DFT results

Within r2SCAN+rVV10, the ordered Hf0.5Ti0.5Ni (010) surface in No. 11 (film thickness 5.9 Å) is found to have a work function φ of 4.12 eV. The (100) surface of CaAu2Si2 in I4/mmm (10.8 Å film) was studied in HSE12+SOC, where its work function φ equals 4.38 eV. Within HSE, the VCo2Ga3 (110) surface in No. 123 (film thickness 3.9 Å) is found to have a work function φ of 4.34 eV. A (010)-oriented film of Ni2SnSb (film thickness ~10 Å, plane indexed on the ordered lattice, In replacing the outermost Sn atoms) was studied in GGA-PBEsol, where its work function φ equals 4.32 eV. Within GGA-PBEsol, the TiIrO4 (110) surface in No. 109 (film thickness 6.9 Å) is found to have a work function φ of 6.44 eV. The (010) surface of Y2IrNi in Amm2 (7.7 Å film) was studied in GGA-PBEsol, where its work function φ equals 3.29 eV. the MoPd2 (100) surface in No. 63 (film thickness 8.2 Å) was studied in r²SCAN, where its work function φ equals 4.98 eV. Within GGA-PBEsol, the Fe3PtNi2 (100) surface in No. 65 (film thickness 3.6 Å) is found to have a work function φ of 4.84 eV. Within SG4, the Y3FeAg (010) surface in No. 11 (film thickness 3.8 Å) is found to have a work function φ of 2.81 eV. Within GGA-PBEsol, the Sr6SiSn2 (10-10) surface in No. 189 (film thickness 22.4 Å) is found to have a work function φ of 2.42 eV. A (11-20)-oriented film of PdAuSnSb (about 8 Å thick, with silicon in place of the outermost tin) was studied in GGA-PBEsol, where its work function φ equals 4.64 eV. A (001)-oriented film of Ta5Mo2 (~14 Å slab cut parallel to {310} of the cubic parent structure, with Hf occupying the outermost Ta sites) was studied in LDA, where its work function φ equals 3.11 eV. Within GGA-PBEsol, the TbNi2B2C (100) surface in No. 139 (film thickness 7.0 Å) is found to have a work function φ of 4.09 eV. Within LDA, the Ni2AlP (010) surface in No. 14 (film thickness 8.2 Å) is found to have a work function φ of 4.78 eV. A (100)-oriented film of ZrRu2Si2 (film thickness ~8 Å, plane indexed on the ordered lattice, Pd replacing the outermost Ru atoms) was studied in r²SCAN (remark: doubtful), where its work function φ equals 4.72 eV. the SrRh2Bi2 (010) surface in No. 11 (film thickness 9.5 Å) was studied in WC (remark: doubtful: the cells may differ in a second way, such as a distortion that only some of them made, so their differences needn't come from the stated change), where its work function φ equals 3.85 eV. the In2AlF6 (010) surface in No. 12 (film thickness 3.6 Å) was studied in GGA-PBEsol (remark: doubtful), where its work function φ equals 5.67 eV. The (110) surface of La2AsTe in P4/mmm (9.4 Å film) was studied in r2SCAN+SOC (remark: doubtful), where its work function φ equals 2.88 eV. A (10-10)-oriented film of WTi2O6 (film thickness ~13 Å, plane indexed on the ordered lattice, Nb replacing the outermost Ti atoms) was studied in r²SCAN, where its work function φ equals 3.25 eV. The (110) surface of FeCo2Pt3Ni2 in P4mm (9.4 Å film) was studied in SOGGA, where its work function φ equals 5.09 eV. the MgAg8Sn2 (001) surface in No. 12 (film thickness 12.7 Å) was studied in HSEsol, where its work function φ equals 4.33 eV. Within HSE, the Fe6Co (0001) surface in No. 166 (film thickness 5.7 Å) (remark: doubtful) is found to have a work function φ of 3.47 eV. Within HSE, the Pt4Cu5 (100) surface in No. 139 (film thickness 15.8 Å) is found to have a work function φ of 4.71 eV. the CaLaNiCu (010) surface in No. 38 (film thickness 3.9 Å) was studied in MS0, where its work function φ equals 2.64 eV.